We ran rev-vdW-DF2 on the band of the torsion of OH bonded to Hf (one mode per cell) at the reacting site after the step Hf-O-H* + Hf(NMe2)4 → Hf-O-Hf(NMe2)3* + HNMe2 (earlier: HfCl4 binds at O-H and loses Cl as HCl, then H2O replaces the grafted group's Cl with OH, releasing HCl (three times)) on OH-terminated α-cristobalite SiO₂(101) with 4.9 single Si-OH groups per nm² (supercell cross-section 1.6 nm²) (remark: such values missed their lab check in r2SCAN+rVV10; the product may have lower forms; less sure, as it couples to atoms that were held) and found that its band position (harmonic approximation) is 308 1/cm.